Simulation summary

Formula & Symmetry & Theory & Computed Eg (direct) [eV] & Computed Eg (with SOC) [eV] \\
\hline
LiSbF6 & Fm-3m & HSE06 & 7.61 & 7.61 \\